{"formula": "freestanding Hf0.5Zr0.5O2 membrane with (110) faces and 8 cation layers, derived from the monoclinic P21/c polymorph", "case": "Hf and Zr alternate layer by layer, nitrogen incorporated on each face as 1 × (2 N for 3 O) per 38 Å²", "xc": "r²SCAN+rVV10", "remark": "not checked against measurements", "average Bader charge per cation in cation layer 1 from the higher-E_vac surface [e]": 2.49, "average Bader charge per cation in cation layer 2 from the higher-E_vac surface [e]": 2.53, "average Bader charge per cation in cation layer 3 from the higher-E_vac surface [e]": 2.63, "average Bader charge per cation in cation layer 4 from the higher-E_vac surface [e]": 2.66, "average Bader charge per cation in cation layer 5 from the higher-E_vac surface [e]": 2.66, "average Bader charge per cation in cation layer 6 from the higher-E_vac surface [e]": 2.63}